- monoclinic CoPtSi2 (P2_1), (001)-oriented surface, d_slab = 9.6 Å: DFT-PBE density of states within about 0.2 eV of the Fermi level 0.591 states/eV per atom
- iridium, (110)-oriented surface, d_slab = 5.5 Å: DFT-PBE density of states within about 0.2 eV of the Fermi level 1.797 states/eV per atom
- FeCoB2 (Pmn21), (100) surface, 6.0 Å film: DFT-PBEsol density of states within about 0.2 eV of the Fermi level 0.647 states/eV per atom, spin polarisation near the Fermi level -61.23 %, largest spin moment on one atom 1.817 μB
- hexagonal tantalum digermanide (P6_222), (0001)-oriented surface, d_slab = 17.9 Å: DFT (r2SCAN) density of states within about 0.2 eV of the Fermi level 0.511 states/eV per atom
- rhombohedral Mg4GaBi (R-3m): DFT-PBE density of states within about 0.2 eV of the Fermi level 0.162 states/eV per atom
- aluminium, slab cut parallel to the (0001) plane, ca. 7 Å thick, outermost aluminum exchanged for silver: DFT-PBE (remark: doubtful) density of states within about 0.2 eV of the Fermi level 0.500 states/eV per atom
- C38-type manganese aluminum germanide: rVV10 density of states within about 0.2 eV of the Fermi level 0.488 states/eV per atom, spin polarisation near the Fermi level -55.67 %, largest spin moment on one atom 1.729 μB [measured: ordered moment 1.7 μB (Cu2Sb type, for Mn, M(I) site)]
- tetragonal zinc tin antimonide (P-4m2), (001)-oriented surface, d_slab = 14.1 Å: PBE+D3(BJ) (remark: doubtful) density of states within about 0.2 eV of the Fermi level 0.294 states/eV per atom